Simulation summary

NiP2Se7 (space group P212121) by r2SCAN+rVV10 → density 4.61 g/cm³, energy above competing phases 37 meV/atom, cohesive energy 3.21 eV/atom